optB88-vdW predicts that Lu3Sb2Te2Y [Cm] (remark: doubtful: it includes the strain energy of another functional's geometry) has an energy relative to the composition-weighted average of Y2SbTe and Lu2SbTe in their R-3m forms of 0.506 meV per atom.